First-principles data

SCAN gives rutile-type silicon(IV) oxide (remark: doubtful: it includes the strain energy of another functional's geometry) an energy relative to the P3121 structure of 114.6 meV/atom. r²SCAN+D3(BJ) predicts that Se (elemental selenium) [Pbam, no. 55] (remark: doubtful: it includes the strain energy of another functional's geometry) has an energy relative to the P3121 structure of 144.4 meV/atom.